DFT results

In$_2$Ga$_2$P$_3$Sb [Amm2], +1.5% shear deformation between [001] and [010] by DFT (PBEsol) -> energy relative to the unstrained cell 0.736 meV/atom, shear stress 0.634 GPa
WTe$_2$ (tungsten ditelluride), atomically thin sheet by LAK -> electron affinity 3.61 eV